Calculated properties

Formula	Space group	Case	Method	Remark	Result
α-quartz SiO2(0001) with 9.7 geminal silanols per nm², after adding 2.8 HCl per nm²	-	one impact of a neutral 25 eV Ar atom, incident along the normal, on a line that passes 1.88 Å from Cl 2.1 Å above the top and 0.48 Å from H 0.6 Å above the top, slab at 0 K	r²SCAN molecular dynamics	the total energy wasn't well conserved; one trajectory, not a mean	end-of-run kinetic energy of the non-escaping atoms at t = 463 fs 4.51 eV; increase in potential energy at the end of the 463 fs run 5.04 eV; heat carried away to the surrounding material via damping during the entire 463 fs simulation 13.46 eV
vacuum-separated ZrO$_{2}$ (011) slab containing 8 cation planes and constructed from the non-centrosymmetric orthorhombic structure (space group Pca2_1)	-	polar c direction, ε$_{∥}$ = -1.5% (biaxial), both faces bare	PBEsol on r²SCAN+rVV10 geometries	not checked against measurements; it may have no barrier to the lower form; only metastable	vacuum level difference between the polar faces (positive minus negative) -1.60 eV
clean TiN(100)	-	reaction AlMe2Cl → AlMeCl* + Me* (dissociative adsorption), in-plane supercell area 1.16 nm²	rev-vdW-DF2//r²SCAN+rVV10	r2SCAN+rVV10 missed its lab check on barriers; its electronic state is in doubt	activation barrier from the adsorbed state 1.81 eV; ΔE‡ measured from the infinitely separated reactants -0.23 eV; reverse activation barrier E$_{a}$(rev) 0.03 eV
amorphous oxide of In and Zn in the atomic ratio 1:3	-	Zn atom (bonded to 4 O; 3.99 Å from the defect) at an O vacancy holding one H (charge -1; as H on metal; the missing O was bonded to 1 In and 3 Zn; nearest metals In at 1.5 Å, Zn at 1.8 Å, Zn at 1.9 Å, Zn at 2.2 Å and In at 3.3 Å)	HSE06 on r²SCAN geometries	such values missed their lab check; a learned potential made the glass; it may ionize in a larger cell; metals trap two of the electrons, and in HSE06 such forms are almost never as stable as charge +1	C_Q(⁶⁷Zn) 19.7 MHz
Ta$_{4}$N$_{3}$	I4/mmm, No. 139	interstitial Ag, vacancy-ordered rock-salt structure	RPBE on r²SCAN geometries	not checked against measurements	heat of solution of Ag from bulk silver 6.65 eV
bare Au(111)	-	etch step HCl(g) → Cl (on 3 Au) + H (on 1 Au) (HCl breaking its H-Cl bond), 1.16 nm² cell	rev-vdW-DF2//r²SCAN+rVV10	not checked against measurements	energy of adsorption before the reaction step (negative if bound) -0.18 eV; reaction energy with the separated reactants as the zero of energy 0.14 eV
rhombohedral perovskite AlLaO$_{3}$	-	substitutional F impurity at the O site complexed with interstitial H, charge 0, atom: Al with 1 H at 1.80 Å, 5 O at 1.85 to 1.97 Å and 1 F at 2.41 Å, 1.8 Å from the defect	HSE06 ΔSCF on r²SCAN geometries	such values missed their lab check, which had only other elements	Al 2p BE shift vs. pristine crystal 0.02 eV
bare bixbyite In2O3(111)	-	etch step CCl4(g) → CCl3 (near the surface, with no covalent bond to it) + Cl (on 2 In), where the CCl3 is held as a cation (CCl4 breaking its C-Cl bond), 1.78 nm² cell	transition-state theory on r²SCAN+rVV10	not checked against measurements	log₁₀[r(1 Torr, 250 °C)/s⁻¹] for reaction from the gas phase (r per free site) 4.0; log₁₀[r(1 Torr, 600 °C)/s⁻¹] for reaction from the gas phase (r per free site) 3.4; log10 of the rate constant in s⁻¹ for reaction from the adsorbed state at 25 °C 2.4; log10 of the rate constant in s⁻¹ for reaction from the adsorbed state at 250 °C 6.9; log10 of the rate constant in s⁻¹ for reaction from the adsorbed state at 600 °C 9.4
gaseous SeF	-	name: selenium monofluoride	G0W0@ωB97X-D3(BJ)//ωB97X-D3(BJ)	not checked against measurements	BE of occupied level 7 (levels counted from the highest, degeneracies grouped) 16.3 eV; BE of occupied level 8 (levels counted from the highest, degeneracies grouped) 16.5 eV; BE of occupied level 9 (levels counted from the highest, degeneracies grouped) 22.2 eV; BE of occupied level 10 (levels counted from the highest, degeneracies grouped) 23.1 eV; BE of occupied level 11 (levels counted from the highest, degeneracies grouped) 37.1 eV
gas-phase protolysis Ru(CH3)Cp(CO)2 + CH3CH2OH → Ru(CH3CH2O)Cp(CO)2 + CH4	-	-	PBE0-D3(BJ)//ωB97X-D3(BJ)	the same calculation in ωB97M-V missed its lab check on activation energies	enthalpy of activation at 298 K (singlet pathway, from separated reactants) 195.1 kJ mol⁻¹
amorphous-phase GeO$_{2}$	-	reaction Ge-O + NH3 → Ge-NH2 + H-O of one molecule with one Ge-O bond, local geometry of one site selected for a low transition state: Ge–O 1.75 Å, Ge–O–Ge 160°, 4 O nearest neighbours at the attacked Ge, 2 Ge at the leaving O	r²SCAN+rVV10	a learned potential made the glass; rough, as the saddle's unstable mode wasn't resolved; the product is barely a minimum	ΔZPE‡ relative to the separated gas molecule and glass host 0.03 eV
one Sn atom on free-standing monolayer 1H-MoSe2 with O in place of one Se of the upper face	-	-	RPBE on r²SCAN+rVV10 geometries	the same calculation in r2SCAN+rVV10 missed its lab check	E$_{b}$ at the lowest-energy site, relative to the free atom (positive = bound) 0.67 eV; penetration transition-state energy vs. free atom 3.88 eV; ΔE at the most stable site, relative to an adatom on the defect-free sheet -0.09 eV; energy change from an adatom on the pristine sheet to the transition state for crossing the sheet 4.46 eV